With DFT-r2SCAN, we obtain for Rb$_{2}$B$_{2}$S$_{3}$O$_{13}$ [#5] a volume of 14 Å³ per atom.

With DFT-r2SCAN, we obtain for Lu4Ni3O9 [C2/m] a largest atomic moment of 1.62 μB, a magnetisation of 0.00 T and a lead of parallel spins over the best other order of -71 meV per magnetic atom.

Calculations on KEuCu2Te4 [P4mm] with r2SCAN+rVV10 yield a net moment of 0.9 μB per atom.

With DFT-HSE06, we obtain for KHBPO$_{5}$ [#1] a calculated band gap of 8.2 eV.

With DFT-PBE, we obtain for Mn$_{9}$Co$_{8}$B$_{2}$ [#65] a density of 7.89 g/cm³, an energy above competing phases of 45 meV/atom, a cohesive energy of 4.71 eV/atom and a states at Fermi level of 0.81 per eV per atom.

With DFT-r2SCAN, we obtain for Co2GaAl [P4/mmm] a density of 7.75 g/cm³, an energy above competing phases of -1 meV/atom, a cohesive energy of 4.34 eV/atom and a states at Fermi level of 0.29 per eV per atom.

With DFT-HSE06, we obtain for bismuth pentafluoride (BiF$_{5}$) [#100] a calculated band gap of 2.9 eV.

With DFT-r2SCAN, we obtain for MgTi$_{2}$Ag$_{2}$ [#139] a volume of 17 Å³ per atom.

With r2SCAN+rVV10, we obtain for TlHgCl$_{2}$ [#139] a net moment of 0.0 μB per atom.

With r2SCAN linear response, Monte Carlo, we obtain for Rb$_{2}$NiPdF$_{6}$ [#123] a Néel temperature by linear response of 507 K.

With DFT-r2SCAN, we obtain for V$_{5}$ReN$_{4}$ [#187] an energy of formation of -1.1 eV per atom.

With r2SCAN+rVV10, we obtain for Ga$_{3}$V(OH)$_{12}$ [#1] a volume of 7 Å³ per atom.

Calculations on Ba$_{2}$Fe$_{6}$O$_{11}$ [#146] with PBE+U yield a density of 4.68 g/cm³.

With DFT-HSE06, we obtain for MgInAlTe$_{4}$ [#82] a calculated least direct gap of 2.39 eV.

Calculations on zinc oxalate (ZnC$_{2}$O$_{4}$) [#14] with DD-r2SCANH with spin-orbit coupling yield a calculated band gap of 7.2 eV.

With r2SCAN+rVV10, we obtain for SrInI$_{3}$ [#63] a volume of 42 Å³ per atom.